DFT results

With HSE06 on r2SCAN+rVV10 geometries, we obtain for m-HfO₂ (space group P21/c) with substitutional Al at 12.5% and Ce at 6.25% of cation sites plus charge-compensating vacancies at 3.12% of O sites (stress-free, one quasi-random Hf26Al4Ce2O62 cell) (remark: not checked against measurements) a highest filled level relative to the polar Pca21 phase's (aligned at the anions) of -0.02 eV and a lowest empty level relative to the polar Pca21 phase's (aligned at the anions) of 0.21 eV.